First-principles data

RbAlBiH in P3m1; SG4; cell volume per atom 27.4 A^3/atom
RbPbRhF6 in F-43m; HSEsol; theoretical band gap E_g 3.89 eV
TiCu2Zn in P4/mmm; MACE-MPA-0 (machine-learned potential); cell volume per atom 13.8 A^3/atom
stannite Cu2HgSnSe4 in I-42m, +2.4% biaxial strain in the (001) plane, other dimensions held; PET-OMAD-S (machine-learned potential); energy relative to the unstrained structure 10.39 meV per atom; average in-plane stress (tensile positive) 2.714 GPa
Mg2Cd4Se4TeS in Cm; M06-SX; electron effective mass 0.15 mₑ
Pt2Al3 in P-3m1; GGA-PBEsol; cell volume per atom 15.9 A^3/atom
Cs4Ag2PBi in Amm2; DFT-LDA; cell volume per atom 35.4 A^3/atom
ordered KTa0.5Nb0.5O3 in Fm-3m; GGA-PBEsol (remark: without LO-TO splitting); highest phonon wavenumber at q = 0 (without LO–TO splitting) 899 cm^-1